Cr₂YCaO₈ (F222) by r2SCAN+U => electron occupation of the 4d subshell per yttrium atom 1.1, occupied Y 4d band centre relative to the VBM -4.95 eV, electron occupation of the 3d subshell per chromium atom 3.9, occupied Cr 3d band centre relative to the VBM -5.80 eV, electron occupation of the 2p subshell per oxygen atom 4.8, occupied O 2p band centre relative to the VBM -4.42 eV
CsNaGa2H8 (R-3) by r2SCAN meta-GGA => electron occupation of the 5p subshell per cesium atom 6.0, occupied Cs 5p band centre relative to the VBM -6.31 eV, electron occupation of the 4s subshell per gallium atom 0.9, occupied Ga 4s band centre relative to the VBM -5.05 eV, electron occupation of the 4p subshell per gallium atom 2.1, occupied Ga 4p band centre relative to the VBM -0.60 eV
Gd₂NF₃ (Ibam) by r2SCAN meta-GGA => electron occupation of the 5d subshell per gadolinium atom 1.3, occupied Gd 5d band centre relative to the VBM -3.46 eV, electron occupation of the 4f subshell per gadolinium atom 7.1, occupied Gd 4f band centre relative to the VBM -3.27 eV, electron occupation of the 2p subshell per nitrogen atom 4.1, occupied N 2p band centre relative to the VBM -1.02 eV
CaPtNpO6 (P-31c) by r2SCAN meta-GGA => electron occupation of the 5d subshell per platinum atom 7.5, occupied Pt 5d band centre relative to the VBM -3.93 eV, electron occupation of the 6d subshell per neptunium atom 1.6, occupied Np 6d band centre relative to the VBM -4.26 eV, electron occupation of the 5f subshell per neptunium atom 3.6, occupied Np 5f band centre relative to the VBM -1.63 eV
ordered In₀.₂₅Al₀.₇₅Sb (P-43m) by r2SCAN+rVV10 => electron occupation of the 5p subshell per antimony atom 3.6, occupied Sb 5p band centre relative to the VBM -2.56 eV
Zr2Se (P4/nmm) by r2SCAN meta-GGA => electron occupation of the 4d subshell per zirconium atom 3.1, occupied Zr 4d band center relative to the Fermi level -1.75 eV, electron occupation of the 4p subshell per selenium atom 4.5, occupied Se 4p band center relative to the Fermi level -4.80 eV
BaSiP₂O₈ (C2/m) by r2SCAN meta-GGA => electron occupation of the 5p subshell per barium atom 6.0, occupied Ba 5p band centre relative to the VBM -10.21 eV, electron occupation of the 3p subshell per silicon atom 1.0, occupied Si 3p band centre relative to the VBM -7.27 eV, electron occupation of the 3p subshell per phosphorus atom 1.1, occupied P 3p band centre relative to the VBM -5.50 eV
Zn₆RuMg₅ (Cmmm) by r2SCAN meta-GGA => electron occupation of the 4d subshell per ruthenium atom 8.1, occupied Ru 4d band center relative to the Fermi level -1.87 eV, electron occupation of the 3d subshell per zinc atom 10, occupied Zn 3d band center relative to the Fermi level -7.66 eV
C14H34CuN4O18S2 (P-1) by r2SCAN+rVV10 => electron occupation of the 2p subshell per carbon atom 2.8, occupied C 2p band centre relative to the VBM -5.27 eV, electron occupation of the 2p subshell per oxygen atom 5.0, occupied O 2p band centre relative to the VBM -4.37 eV, electron occupation of the 3p subshell per sulfur atom 1.2, occupied S 3p band centre relative to the VBM -6.84 eV
GdYCu2O4 (P-3m1) by r2SCAN meta-GGA => electron occupation of the 5d subshell per gadolinium atom 1.2, occupied Gd 5d band centre relative to the VBM -3.68 eV, electron occupation of the 4f subshell per gadolinium atom 7.1, occupied Gd 4f band centre relative to the VBM -3.24 eV, electron occupation of the 4d subshell per yttrium atom 1.2, occupied Y 4d band centre relative to the VBM -3.70 eV
Zr₃CN₂ (P-3m1) by r2SCAN meta-GGA => electron occupation of the 4d subshell per zirconium atom 2.5, occupied Zr 4d band center relative to the Fermi level -4.14 eV, electron occupation of the 2p subshell per carbon atom 3.3, occupied C 2p band center relative to the Fermi level -3.45 eV, electron occupation of the 2p subshell per nitrogen atom 4.2, occupied N 2p band center relative to the Fermi level -5.10 eV
AgCuMg₂ (P4/mmm) by r2SCAN meta-GGA => electron occupation of the 3d subshell per copper atom 9.9, occupied Cu 3d band center relative to the Fermi level -3.00 eV, electron occupation of the 4d subshell per silver atom 9.9, occupied Ag 4d band center relative to the Fermi level -5.60 eV
CaScMo2O8 (I-4) by r2SCAN+U => electron occupation of the 3d subshell per scandium atom 1.1, occupied Sc 3d band centre relative to the VBM -4.66 eV, electron occupation of the 4d subshell per molybdenum atom 3.4, occupied Mo 4d band centre relative to the VBM -5.73 eV, electron occupation of the 2p subshell per oxygen atom 4.9, occupied O 2p band centre relative to the VBM -4.28 eV
GaIrBa (P4/nmm) by r2SCAN+rVV10 => electron occupation of the 4p subshell per gallium atom 2.5, occupied Ga 4p band center relative to the Fermi level -2.52 eV
PuRbF₄ (Pnma) by r2SCAN+U => electron occupation of the 2p subshell per fluorine atom 5.6, occupied F 2p band centre relative to the VBM -5.31 eV
FeBaN₂ (Cmce) by r2SCAN meta-GGA => electron occupation of the 5p subshell per barium atom 5.9, occupied Ba 5p band centre relative to the VBM -13.04 eV, electron occupation of the 3d subshell per iron atom 6.2, occupied Fe 3d band centre relative to the VBM -3.58 eV, electron occupation of the 2p subshell per nitrogen atom 4.3, occupied N 2p band centre relative to the VBM -3.62 eV